r2SCAN predicts that NiLu in Pnma has a calculated density of 10.53 g/cm^3, a decomposition energy ΔE_d (compound minus competing phases) of -48 meV/atom, an atomization energy per atom of 4.94 eV per atom and an electronic density of states at the Fermi level N(E_F) of 0.58 per eV per atom.

r2SCAN gives Hf3Na4F15 in R-3 a calculated density of 5.77 g/cm^3, an atomization energy per atom of 5.27 eV per atom and an electronic density of states at the Fermi level N(E_F) of 0.25 per eV per atom.

r2SCAN predicts that Sn3O5PF in P3 has a calculated density of 4.76 g/cm^3, a decomposition energy ΔE_d (compound minus competing phases) of 140 meV/atom and an atomization energy per atom of 4.63 eV per atom.

PBEsol gives InPdY2 in Fm-3m a calculated density of 7.10 g/cm^3 and an electronic density of states at the Fermi level N(E_F) of 0.80 per eV per atom.

r2SCAN+rVV10 gives NbCu3O4 in Cmmm a calculated density of 5.21 g/cm^3, a decomposition energy ΔE_d (compound minus competing phases) of 161 meV/atom and an atomization energy per atom of 5.24 eV per atom.

r2SCAN+rVV10 gives LiAu2I3 in C2221 a calculated density of 6.72 g/cm^3 and an atomization energy per atom of 2.66 eV per atom.

r2SCAN+D4 gives AlI2Br in Cmc21 a calculated density of 3.70 g/cm^3 and a decomposition energy ΔE_d (compound minus competing phases) of 35 meV/atom.

r2SCAN+rVV10 gives RuY3I3 in P21/m a calculated density of 5.63 g/cm^3, a decomposition energy ΔE_d (compound minus competing phases) of -9 meV/atom, an atomization energy per atom of 4.58 eV per atom and an electronic density of states at the Fermi level N(E_F) of 0.28 per eV per atom.

r2SCAN gives Sn4AsSe3 in Pm-3m a calculated density of 6.22 g/cm^3, a decomposition energy ΔE_d (compound minus competing phases) of 71 meV/atom, an atomization energy per atom of 3.23 eV per atom and an electronic density of states at the Fermi level N(E_F) of 0.40 per eV per atom.

When CrPS4 (C2) is measured, the density is 2.88 g/cm³ (directly measured density). r2SCAN+rVV10 gives chromium thiophosphate (CrPS4) in C2/m a calculated density of 2.89 g/cm^3, a decomposition energy ΔE_d (compound minus competing phases) of -61 meV/atom and an atomization energy per atom of 3.89 eV per atom.

r2SCAN+rVV10 predicts that Zr2CCl2 in P-3m1 has a calculated density of 4.81 g/cm^3, a decomposition energy ΔE_d (compound minus competing phases) of -127 meV/atom, an atomization energy per atom of 6.25 eV per atom and an electronic density of states at the Fermi level N(E_F) of 0.28 per eV per atom.

r2SCAN gives ZnK4P2 in R-3m a calculated density of 1.97 g/cm^3, a decomposition energy ΔE_d (compound minus competing phases) of -75 meV/atom and an atomization energy per atom of 2.19 eV per atom.

r2SCAN+rVV10 gives ordered Ga0.5Al0.5F2 in C2/c a calculated density of 3.91 g/cm^3, a decomposition energy ΔE_d (compound minus competing phases) of 121 meV/atom and an atomization energy per atom of 4.86 eV per atom.

r2SCAN predicts that TaMg5O3N3 in P1 has a calculated density of 5.51 g/cm^3, a decomposition energy ΔE_d (compound minus competing phases) of 40 meV/atom and an atomization energy per atom of 5.39 eV per atom.

r2SCAN gives ordered Cs0.2Li0.8Cl in Cmmm a calculated density of 2.51 g/cm^3, a decomposition energy ΔE_d (compound minus competing phases) of 22 meV/atom and an atomization energy per atom of 3.44 eV per atom.

r2SCAN+rVV10 predicts that InCsSi2S6 in I4/mcm has a calculated density of 2.62 g/cm^3, a decomposition energy ΔE_d (compound minus competing phases) of 405 meV/atom and an atomization energy per atom of 3.71 eV per atom.